Relaxed structures from a DFT study of a free-standing (111) film of 6 cation layers cut from polar orthorhombic (Pca21) Hf0.5Zr0.5O2; polar axis c, Hf and Zr in alternate planes, with 1 × (OH⁻ added on the positive face and H⁺ added on the negative face), doped with 2 N for O and 1 O vacancy per 45 Å² cell

They can include metastable forms, forms that only their symmetry keeps from distorting, and reference structures, such as a clean host or a free molecule. Many lattices were held, and may come from another functional. Learned potentials proposed many of the starting structures, and made any amorphous part.

A film (2 H, 12 Hf, 2 N, 46 O and 12 Zr atoms), relaxed in r2SCAN+rVV10:
74
Lattice="7.1419 0 0 3.5415 6.3552 0 0 0 32.6" pbc="T T F"
H 5.722 5.353 6.993
O 5.719 4.605 7.6
O 0.749 0.354 8.054
O 8.706 5.725 8.103
O 3.658 2.544 8.261
Zr 3.606 4.905 8.732
Hf 5.241 1.297 9.019
Zr 1.834 1.736 9.01
O 6.868 2.604 9.006
Hf 7.177 4.655 9.128
O 3.363 0.311 9.651
O 9.078 3.752 9.791
O 5.039 4.697 10.097
O 6.363 0.052 10.264
O 4.629 2.072 10.915
O 1.584 1.438 11.036
O 7.237 4.634 11.309
Zr 3.478 0.464 11.797
Zr 5.338 3.709 11.896
Hf 8.81 3.378 11.954
Hf 7.168 0.242 12.087
O 3.321 4.513 12.208
O 6.96 2.303 12.589
O 5.45 5.784 12.777
O 5.165 0.221 12.886
O 2.856 2.046 13.136
O 8.162 4.087 13.888
O 5.152 3.445 14.001
O 7.246 0.301 14.322
Zr 7.023 2.477 14.728
Zr 8.911 5.719 14.832
Hf 5.221 5.375 14.919
Hf 3.579 2.27 15.022
O 3.355 0.168 15.054
O 3.367 4.315 15.545
O 5.432 1.445 15.7
O 1.593 2.218 15.814
O 6.406 4.067 16.105
O 8.699 5.461 16.935
O 4.609 6.088 16.853
O 3.654 2.312 17.271
Zr 3.44 4.49 17.679
Hf 5.235 1.032 17.848
Zr 1.772 1.394 17.775
O 6.919 2.174 17.96
Hf 7.119 4.281 17.984
O 6.919 6.334 18.496
O 8.982 3.479 18.66
O 5.141 4.223 18.788
O 9.973 6.078 19.017
O 4.709 1.713 19.8
O 1.568 1.168 19.906
O 7.18 4.295 20.253
Zr 3.466 0.159 20.612
Hf 8.797 3.055 20.828
Zr 5.309 3.413 20.778
O 3.351 4.203 20.912
Hf 10.64 6.317 20.9
O 6.891 2.019 21.447
O 5.37 5.607 21.643
O 8.634 6.008 21.71
O 3.08 1.771 21.927
O 5.303 3.386 22.937
O 8.488 3.453 22.877
O 7.079 0.145 23.045
Zr 6.92 2.099 23.543
Hf 3.38 2.411 23.816
Hf 5.055 5.357 23.787
Zr 8.815 5.407 23.757
O 5.052 1.226 24.314
N 3.363 4.369 24.537
O 6.945 5.044 24.45
N 1.696 1.258 24.586
H 1.774 1.205 25.607

A film (2 H, 12 Hf, 2 N, 46 O and 12 Zr atoms), relaxed in r2SCAN+rVV10:
74
Lattice="7.1419 0 0 3.5415 6.3552 0 0 0 32.8" pbc="T T F"
H 5.753 5.302 7.022
O 5.751 4.552 7.626
O 0.779 0.3 8.084
O 8.738 5.671 8.129
O 3.689 2.491 8.285
Zr 3.637 4.851 8.761
Hf 5.274 1.243 9.047
Zr 1.865 1.682 9.037
O 6.899 2.551 9.036
Hf 7.209 4.602 9.155
O 3.395 0.258 9.678
O 9.111 3.699 9.819
O 5.071 4.644 10.126
O 9.933 6.353 10.294
O 4.66 2.018 10.942
O 1.616 1.384 11.063
O 7.27 4.581 11.336
Zr 3.511 0.41 11.824
Zr 5.371 3.655 11.923
Hf 8.843 3.325 11.982
Hf 7.2 0.187 12.115
O 3.354 4.459 12.236
O 6.993 2.249 12.614
O 5.483 5.73 12.804
O 5.197 0.169 12.917
O 2.888 1.992 13.164
O 8.193 4.034 13.916
O 5.186 3.39 14.027
O 0.137 0.247 14.348
Zr 7.055 2.423 14.751
Hf 5.254 5.321 14.945
Zr 8.945 5.663 14.866
Hf 3.614 2.216 15.048
O 3.386 0.114 15.086
O 3.402 4.26 15.572
O 5.466 1.391 15.726
O 1.626 2.167 15.836
O 6.435 4.011 16.135
O 4.635 6.035 16.877
O 8.733 5.406 16.964
O 3.687 2.258 17.298
Zr 3.479 4.432 17.712
Zr 1.804 1.34 17.789
Hf 5.268 0.978 17.873
O 6.953 2.116 17.984
Hf 7.137 4.219 18.016
O 6.954 6.28 18.509
O 9.012 3.423 18.692
O 5.17 4.184 18.825
O 9.999 6.021 19.049
O 4.751 1.658 19.833
O 1.603 1.103 19.917
O 7.211 4.234 20.298
Zr 3.489 0.11 20.606
Hf 1.688 2.997 20.843
Zr 5.338 3.345 20.877
O 3.366 4.155 20.946
Hf 3.53 6.244 20.92
O 6.964 1.92 21.487
O 5.409 5.572 21.668
O 8.649 5.999 21.745
O 3.102 1.715 21.938
O 8.486 3.468 22.892
N 5.304 3.305 23.033
O 10.63 6.33 23.117
Zr 6.971 2.006 23.537
Zr 8.791 5.365 23.742
Hf 3.471 2.245 23.836
Hf 5.134 5.216 23.765
O 5.075 1.081 24.393
O 1.729 1.298 24.414
O 6.962 5.178 24.527
N 3.353 4.265 24.759
H 3.263 4.245 25.778

A film (2 H, 12 Hf, 2 N, 46 O and 12 Zr atoms), relaxed in r2SCAN+rVV10:
74
Lattice="7.1419 0 0 3.5415 6.3552 0 0 0 32.6" pbc="T T F"
H 5.699 5.338 7.022
O 5.697 4.59 7.628
O 0.727 0.337 8.087
O 8.686 5.708 8.13
O 3.638 2.529 8.288
Zr 3.586 4.888 8.764
Hf 5.223 1.281 9.047
Zr 1.814 1.72 9.037
O 6.848 2.589 9.032
Hf 7.157 4.64 9.155
O 3.344 0.296 9.678
O 9.059 3.736 9.819
O 5.02 4.682 10.127
O 6.34 0.036 10.294
O 4.61 2.057 10.942
O 1.564 1.422 11.063
O 7.218 4.619 11.336
Zr 3.459 0.45 11.824
Zr 5.32 3.694 11.925
Hf 8.791 3.363 11.982
Hf 7.149 0.226 12.115
O 3.302 4.497 12.236
O 6.941 2.288 12.616
O 5.432 5.769 12.804
O 5.146 0.207 12.915
O 2.838 2.032 13.164
O 8.142 4.072 13.916
O 5.134 3.431 14.029
O 7.228 0.286 14.349
Zr 7.005 2.463 14.755
Hf 5.204 5.361 14.947
Zr 8.893 5.704 14.86
Hf 3.561 2.255 15.05
O 3.337 0.153 15.083
O 3.347 4.301 15.572
O 5.414 1.43 15.726
O 1.575 2.203 15.841
O 6.386 4.052 16.135
O 4.59 6.073 16.881
O 8.678 5.445 16.963
O 3.634 2.297 17.299
Zr 3.42 4.476 17.707
Zr 1.752 1.38 17.802
Hf 5.217 1.016 17.872
O 6.902 2.16 17.985
Hf 7.094 4.266 18.017
O 6.898 6.322 18.526
O 8.961 3.466 18.693
O 5.117 4.209 18.819
O 9.957 6.065 19.043
O 4.708 1.693 19.819
O 1.545 1.155 19.936
O 7.15 4.28 20.289
Zr 3.439 0.155 20.64
Zr 5.273 3.388 20.813
Hf 8.773 3.045 20.855
O 3.322 4.207 20.941
Hf 10.613 6.311 20.929
O 6.877 2.001 21.491
O 5.346 5.605 21.684
O 8.602 6.015 21.75
O 3.099 1.794 21.923
O 8.452 3.457 22.907
O 5.259 3.35 22.962
O 7.029 0.11 23.089
Zr 6.953 2.068 23.586
Hf 5.036 5.319 23.804
Zr 8.802 5.385 23.784
Hf 3.331 2.401 23.852
O 1.688 1.256 24.407
O 6.902 5.05 24.483
N 5.057 1.252 24.575
N 3.329 4.347 24.576
H 4.952 1.062 25.578

A film (2 H, 12 Hf, 2 N, 46 O and 12 Zr atoms), relaxed in r2SCAN+rVV10:
74
Lattice="7.1419 0 0 3.5415 6.3552 0 0 0 32.6" pbc="T T F"
H 5.735 5.377 6.997
O 5.733 4.629 7.604
O 0.762 0.377 8.063
O 8.721 5.748 8.106
O 3.673 2.567 8.264
Zr 3.62 4.928 8.739
Hf 5.257 1.321 9.023
Zr 1.849 1.759 9.015
O 6.883 2.629 9.01
Hf 7.192 4.679 9.131
O 3.379 0.335 9.656
O 9.094 3.776 9.795
O 5.054 4.721 10.102
O 6.375 0.075 10.27
O 4.644 2.096 10.918
O 1.599 1.461 11.041
O 7.252 4.658 11.312
Zr 3.495 0.488 11.802
Zr 5.353 3.733 11.899
Hf 8.825 3.402 11.959
Hf 7.183 0.265 12.092
O 3.337 4.536 12.212
O 6.975 2.327 12.592
O 5.466 5.808 12.782
O 5.18 0.247 12.894
O 2.873 2.07 13.14
O 8.178 4.112 13.893
O 5.169 3.469 14.004
O 7.262 0.324 14.326
Zr 7.039 2.501 14.73
Zr 8.929 5.741 14.844
Hf 5.236 5.399 14.923
Hf 3.598 2.295 15.025
O 3.37 0.192 15.065
O 3.386 4.337 15.551
O 5.45 1.47 15.705
O 1.61 2.244 15.814
O 6.421 4.09 16.111
O 8.719 5.485 16.942
O 4.617 6.114 16.857
O 3.673 2.338 17.275
Zr 3.464 4.512 17.694
Zr 1.792 1.419 17.768
Hf 5.252 1.058 17.852
O 6.937 2.195 17.966
Hf 7.126 4.297 17.991
O 3.396 0.003 18.481
O 8.998 3.497 18.668
O 5.159 4.262 18.8
O 9.973 6.098 19.032
O 4.722 1.736 19.819
O 1.589 1.173 19.892
O 7.205 4.322 20.273
Zr 3.477 0.181 20.578
Hf 8.813 3.068 20.82
Zr 5.334 3.429 20.85
O 3.353 4.228 20.929
Hf 10.655 6.332 20.901
O 6.946 2.019 21.448
O 5.394 5.645 21.643
O 8.63 6.061 21.728
O 3.055 1.758 21.933
O 8.528 3.5 22.882
N 5.298 3.385 23.002
O 7.086 0.108 23.073
Zr 6.924 2.122 23.531
Hf 5.109 5.325 23.723
Zr 8.794 5.457 23.716
Hf 3.439 2.41 23.77
O 5.03 1.163 24.338
O 3.345 4.392 24.545
O 6.965 5.161 24.461
N 1.722 1.344 24.597
H 1.828 1.179 25.603

A film (2 H, 12 Hf, 2 N, 46 O and 12 Zr atoms), relaxed in r2SCAN+rVV10:
74
Lattice="7.1419 0 0 3.5415 6.3552 0 0 0 32.7" pbc="T T F"
H 5.645 5.156 7.02
O 5.652 4.344 7.546
O 0.847 0.13 7.905
O 8.637 5.531 8.113
O 3.547 2.281 8.314
Zr 3.579 4.726 8.643
Hf 5.112 1.043 9.028
O 6.79 2.335 8.989
Zr 1.734 1.491 9.06
Hf 7.061 4.408 9.104
O 3.205 0.052 9.597
O 8.941 3.606 9.828
O 4.862 4.119 10.03
O 10.209 6.184 10.066
O 4.844 1.428 11.069
O 1.694 1.364 11.211
O 6.975 4.524 11.267
Zr 3.337 0.156 11.889
Zr 5.183 3.4 11.911
Hf 6.979 0.359 11.965
Hf 8.592 3.406 11.975
O 6.873 2.317 12.401
O 4.891 5.459 12.503
O 8.967 5.517 12.463
O 3.304 2.876 12.707
N 3.343 0.273 13.952
O 8.208 3.748 13.99
O 5.341 3.496 14.078
O 7.021 0.4 14.194
Hf 5.144 5.534 14.734
Zr 8.7 5.638 14.697
Hf 3.549 2.371 14.775
Zr 6.944 2.492 15.129
O 3.343 4.381 15.361
O 5.151 1.359 15.543
O 1.749 1.871 15.54
O 6.664 4.591 15.878
O 4.648 6.101 16.716
O 8.783 5.565 16.851
O 3.631 2.472 17.121
N 6.93 2.342 17.311
Zr 3.453 4.596 17.532
Zr 1.769 1.502 17.633
Hf 5.237 1.157 17.709
Hf 7.152 4.414 17.868
O 3.38 0.116 18.365
O 8.97 3.572 18.556
O 5.173 4.307 18.636
O 10.05 6.28 18.889
O 4.686 1.854 19.661
O 1.594 1.292 19.783
O 7.208 4.47 20.095
Zr 3.456 0.303 20.477
Zr 5.337 3.525 20.614
Hf 8.78 3.213 20.732
Hf 7.164 0.117 20.779
O 3.336 4.343 20.793
O 6.935 2.131 21.337
O 5.4 5.636 21.46
O 8.721 6.322 21.56
O 2.922 1.898 21.865
O 5.153 3.343 22.712
O 8.152 3.912 22.65
O 0.103 0.18 23.047
Hf 5.133 5.176 23.54
Zr 8.87 5.654 23.499
Zr 7.021 2.288 23.554
Hf 3.441 2.171 23.767
O 6.836 6.275 23.815
O 5.283 1.308 24.318
O 3.292 4.306 24.254
O 1.585 1.991 24.529
O 6.251 3.877 24.897
H 6.719 4.173 25.68

A film (2 H, 12 Hf, 2 N, 46 O and 12 Zr atoms), relaxed in r2SCAN+rVV10:
74
Lattice="7.1419 0 0 3.5415 6.3552 0 0 0 32.7" pbc="T T F"
H 5.676 5.203 7.014
O 5.684 4.436 7.597
O 0.718 0.176 8.04
O 8.684 5.525 8.084
O 3.631 2.387 8.237
Zr 3.586 4.722 8.727
O 6.866 2.432 8.93
Hf 5.242 1.119 8.967
Zr 1.805 1.575 8.975
Hf 7.145 4.473 9.121
O 3.332 0.144 9.592
O 9.055 3.585 9.8
O 5.015 4.515 10.11
O 9.885 6.226 10.232
O 4.696 1.87 10.845
O 1.544 1.288 11.011
O 7.175 4.443 11.32
Zr 3.452 0.296 11.714
Hf 8.771 3.194 11.936
Zr 5.264 3.528 11.922
Hf 7.078 0.118 12.074
O 3.31 4.376 12.221
O 6.886 2.167 12.546
O 5.4 5.787 12.83
O 3.125 1.945 12.947
O 8.585 6.205 12.86
O 8.426 3.6 14.008
O 5.302 3.488 14.106
O 7.023 0.31 14.289
Zr 6.942 2.321 14.835
Hf 3.465 2.504 14.862
Zr 8.824 5.493 14.86
Hf 5.026 5.516 14.952
O 4.964 1.244 15.442
O 1.871 1.378 15.408
N 3.348 4.415 15.546
O 6.861 4.914 15.696
N 6.928 2.38 17.015
O 8.822 5.638 16.991
O 4.701 6.001 16.965
O 3.533 2.441 17.181
Zr 1.703 1.483 17.624
Hf 5.214 1.234 17.68
Zr 3.401 4.577 17.691
Hf 7.113 4.459 17.767
O 3.38 0.125 18.377
O 8.83 3.553 18.535
O 5.243 4.136 18.581
O 6.54 0.087 18.909
O 4.684 1.861 19.68
O 1.613 1.321 19.787
O 7.198 4.516 20.095
Zr 3.463 0.324 20.462
Zr 5.357 3.544 20.61
O 3.339 4.367 20.624
Hf 8.766 3.243 20.722
Hf 7.163 0.162 20.795
O 6.936 2.169 21.339
O 5.38 5.653 21.459
O 8.734 6.335 21.573
O 2.915 1.947 21.867
O 8.159 3.945 22.648
O 5.14 3.375 22.711
O 7.245 0.219 23.063
Hf 5.13 5.209 23.54
Zr 8.864 5.693 23.511
Zr 7.022 2.326 23.562
Hf 3.435 2.207 23.765
O 6.829 6.315 23.812
O 5.279 1.347 24.321
O 3.289 4.343 24.252
O 1.58 2.034 24.539
O 6.253 3.916 24.897
H 6.714 4.207 25.686

A film (2 H, 12 Hf, 2 N, 46 O and 12 Zr atoms), relaxed in r2SCAN+rVV10:
74
Lattice="7.1419 0 0 3.5415 6.3552 0 0 0 32.7" pbc="T T F"
H 5.677 5.172 6.976
O 5.684 4.406 7.56
O 0.719 0.147 8.004
O 8.687 5.493 8.045
O 3.634 2.357 8.199
Zr 3.589 4.692 8.69
Hf 5.246 1.088 8.928
Zr 1.809 1.545 8.938
O 6.869 2.402 8.892
Hf 7.149 4.442 9.082
O 3.335 0.113 9.553
O 9.059 3.555 9.763
O 5.017 4.487 10.073
O 9.886 6.195 10.195
O 4.699 1.841 10.806
O 1.547 1.257 10.973
O 7.179 4.413 11.28
Zr 3.456 0.264 11.675
Hf 8.775 3.164 11.898
Zr 5.267 3.497 11.884
Hf 7.082 0.087 12.035
O 3.313 4.346 12.183
O 6.89 2.137 12.508
O 5.404 5.757 12.791
O 8.589 6.175 12.821
O 3.13 1.915 12.908
O 8.432 3.571 13.969
O 5.307 3.459 14.066
O 7.027 0.28 14.249
Zr 6.947 2.291 14.795
Hf 3.469 2.474 14.823
Zr 8.83 5.465 14.821
Hf 5.031 5.486 14.913
O 4.968 1.217 15.403
O 1.876 1.347 15.366
N 3.353 4.386 15.511
O 6.868 4.886 15.655
O 4.714 5.969 16.927
N 6.934 2.35 16.973
O 8.829 5.613 16.952
O 3.535 2.411 17.147
Hf 5.22 1.207 17.643
Zr 1.704 1.453 17.585
Hf 7.116 4.436 17.724
Zr 3.406 4.55 17.655
O 3.389 0.095 18.349
O 8.83 3.53 18.494
O 5.251 4.102 18.536
O 6.555 0.061 18.866
O 4.706 1.825 19.646
O 1.62 1.298 19.747
O 7.201 4.489 20.068
Zr 3.471 0.298 20.436
Zr 5.36 3.517 20.567
O 3.345 4.341 20.568
Hf 8.773 3.217 20.676
Hf 7.163 0.136 20.756
O 6.955 2.142 21.313
O 5.375 5.634 21.417
O 8.745 6.305 21.548
O 2.933 1.935 21.811
O 8.187 3.916 22.628
O 5.152 3.356 22.656
O 0.101 0.179 23.038
Zr 7.044 2.3 23.521
Hf 5.145 5.185 23.499
Zr 8.867 5.661 23.497
Hf 3.449 2.179 23.714
O 6.856 6.3 23.705
O 3.332 4.303 24.243
O 5.297 1.351 24.321
O 1.604 1.969 24.485
O 6.37 3.954 24.858
H 6.081 3.654 25.724

A film (2 H, 12 Hf, 2 N, 46 O and 12 Zr atoms), relaxed in r2SCAN+rVV10:
74
Lattice="7.1419 0 0 3.5415 6.3552 0 0 0 32.8" pbc="T T F"
H 3.711 2.543 7.008
O 1.015 0.018 7.933
N 3.616 2.636 8.026
O 8.769 5.665 8.078
O 6.912 2.6 8.701
Zr 3.515 4.865 8.77
Zr 1.85 1.561 8.931
Hf 5.193 1.27 9.013
Hf 7.306 4.601 9.252
N 3.407 0.296 9.63
O 9.103 3.701 9.858
O 5.196 4.495 9.888
O 6.514 0.086 10.177
O 4.737 2.062 10.895
O 1.578 1.451 11.034
O 7.273 4.604 11.339
Zr 3.485 0.473 11.73
Zr 5.364 3.72 11.868
Hf 8.861 3.349 11.976
Hf 7.19 0.27 12.079
O 3.384 4.52 12.094
O 6.982 2.316 12.606
O 5.462 5.792 12.735
O 5.205 0.189 12.84
O 2.92 2.073 13.119
O 8.225 4.083 13.895
O 5.179 3.468 13.988
O 7.275 0.309 14.306
Zr 7.053 2.498 14.728
Zr 8.937 5.743 14.809
Hf 5.25 5.391 14.902
O 3.388 0.182 15.026
Hf 3.614 2.289 15.015
O 3.398 4.332 15.537
O 5.464 1.461 15.692
O 1.625 2.223 15.806
O 6.443 4.085 16.086
O 4.643 6.104 16.839
O 8.735 5.484 16.929
O 3.688 2.323 17.255
Zr 3.47 4.507 17.671
Hf 5.266 1.047 17.842
Zr 1.811 1.407 17.771
O 6.946 2.193 17.969
Hf 7.167 4.302 17.964
O 6.95 6.347 18.484
O 9.018 3.484 18.645
O 5.176 4.23 18.755
O 10.018 6.106 19.023
O 4.672 1.738 19.787
O 1.627 1.163 19.896
O 7.235 4.345 20.2
Zr 3.48 0.171 20.603
Zr 5.37 3.396 20.721
Hf 8.801 3.09 20.842
O 3.359 4.209 20.921
Hf 3.586 6.339 20.895
O 6.958 1.999 21.445
O 5.423 5.502 21.573
O 8.747 6.198 21.681
O 2.925 1.763 21.989
O 5.176 3.207 22.817
O 8.17 3.784 22.758
O 0.128 0.046 23.159
Zr 8.894 5.522 23.617
Zr 7.044 2.154 23.662
Hf 5.156 5.038 23.651
Hf 3.46 2.036 23.882
O 6.857 6.141 23.93
O 5.307 1.174 24.429
O 3.316 4.174 24.369
O 1.604 1.864 24.644
O 6.271 3.74 25.007
H 6.737 4.033 25.792

A film (2 H, 12 Hf, 2 N, 46 O and 12 Zr atoms), relaxed in r2SCAN+rVV10:
74
Lattice="7.1419 0 0 3.5415 6.3552 0 0 0 32.9" pbc="T T F"
H 8.61 5.833 7.012
N 8.679 5.757 8.027
O 1.03 0.051 8.14
O 3.645 2.491 8.273
O 6.862 2.579 8.713
Zr 1.85 1.646 9.049
Zr 3.443 4.877 8.969
Hf 5.187 1.377 9.08
Hf 7.283 4.561 9.306
O 3.42 0.271 9.789
N 9.029 3.697 9.898
O 5.192 4.437 9.971
O 6.407 0.074 10.286
O 4.668 2.045 11.014
O 1.567 1.368 11.106
O 7.224 4.641 11.458
Zr 3.48 0.457 11.89
Hf 8.823 3.342 12
Zr 5.341 3.714 11.966
Hf 7.165 0.254 12.18
O 3.356 4.519 12.194
O 6.962 2.31 12.663
O 5.431 5.781 12.851
O 5.183 0.205 12.965
O 2.876 2.055 13.208
O 8.19 4.085 13.984
O 5.153 3.448 14.081
O 7.251 0.304 14.396
Zr 7.034 2.492 14.805
Zr 8.913 5.72 14.916
Hf 5.224 5.376 15.003
O 3.36 0.173 15.122
Hf 3.586 2.276 15.106
O 3.374 4.32 15.633
O 5.442 1.452 15.787
O 1.596 2.216 15.899
O 6.419 4.073 16.18
O 4.613 6.094 16.934
O 8.709 5.473 17.026
O 3.66 2.313 17.347
Zr 3.444 4.496 17.77
Hf 5.24 1.04 17.933
Zr 1.783 1.398 17.862
O 6.92 2.184 18.07
Hf 7.14 4.291 18.059
O 6.923 6.338 18.576
O 8.992 3.474 18.741
O 5.151 4.221 18.85
O 9.991 6.097 19.117
O 4.645 1.731 19.881
O 1.601 1.155 19.99
O 7.209 4.337 20.295
Zr 3.454 0.164 20.695
Zr 5.345 3.387 20.816
Hf 8.776 3.081 20.937
O 3.334 4.201 21.015
Hf 3.56 6.331 20.988
O 6.933 1.991 21.54
O 5.397 5.494 21.667
O 8.721 6.19 21.774
O 2.9 1.755 22.083
O 5.15 3.2 22.912
O 8.144 3.776 22.852
O 0.102 0.039 23.252
Hf 5.129 5.031 23.745
Zr 8.868 5.514 23.709
Zr 7.018 2.147 23.758
Hf 3.434 2.029 23.977
O 6.831 6.133 24.023
O 5.28 1.167 24.523
O 3.29 4.166 24.462
O 1.578 1.856 24.74
O 6.244 3.733 25.103
H 6.71 4.027 25.888

A film (2 H, 12 Hf, 2 N, 46 O and 12 Zr atoms), relaxed in r2SCAN+rVV10:
74
Lattice="7.1419 0 0 3.5415 6.3552 0 0 0 32.9" pbc="T T F"
H 8.604 5.748 7.007
N 8.717 5.679 8.019
O 4.608 6.352 8.071
O 3.616 2.592 8.304
O 6.878 2.585 8.775
Zr 3.489 4.902 8.907
Zr 1.873 1.581 9.044
Hf 5.13 1.349 9.095
Hf 7.248 4.595 9.334
N 3.387 0.29 9.758
O 9.044 3.719 9.942
O 5.184 4.441 9.976
O 6.453 0.052 10.245
O 4.727 2.041 11.039
O 1.53 1.451 11.119
O 7.236 4.601 11.451
Zr 3.456 0.465 11.838
Zr 5.341 3.714 11.976
Hf 8.82 3.348 12.072
Hf 7.143 0.262 12.167
O 3.35 4.511 12.169
O 6.953 2.304 12.711
O 5.412 5.792 12.829
O 5.177 0.165 12.94
O 2.875 2.069 13.22
O 8.191 4.073 13.996
O 5.142 3.46 14.089
O 7.236 0.297 14.401
Zr 7.017 2.487 14.827
Zr 8.901 5.731 14.91
Hf 5.212 5.384 15.001
O 3.351 0.172 15.118
Hf 3.574 2.28 15.113
O 3.36 4.322 15.638
O 5.426 1.451 15.79
O 1.588 2.211 15.905
O 6.407 4.077 16.185
O 4.604 6.094 16.938
O 8.696 5.475 17.03
O 3.648 2.312 17.355
Zr 3.431 4.496 17.771
Hf 5.226 1.038 17.941
Zr 1.771 1.396 17.869
O 6.907 2.183 18.068
Hf 7.127 4.293 18.063
O 6.911 6.337 18.584
O 8.978 3.475 18.745
O 5.137 4.22 18.855
O 9.981 6.097 19.121
O 4.634 1.728 19.887
O 1.588 1.155 19.995
O 7.196 4.335 20.301
Zr 3.441 0.162 20.703
Zr 5.331 3.386 20.82
Hf 8.762 3.081 20.942
O 3.32 4.2 21.021
Hf 3.548 6.331 20.993
O 6.921 1.989 21.545
O 5.384 5.494 21.672
O 8.709 6.188 21.779
O 2.887 1.754 22.088
O 5.138 3.198 22.917
O 8.132 3.775 22.858
O 0.09 0.038 23.257
Hf 5.117 5.03 23.749
Zr 8.857 5.512 23.714
Zr 7.006 2.145 23.763
Hf 3.422 2.027 23.981
O 6.819 6.132 24.026
O 5.268 1.165 24.527
O 3.278 4.164 24.467
O 1.567 1.854 24.745
O 6.233 3.732 25.107
H 6.699 4.024 25.893
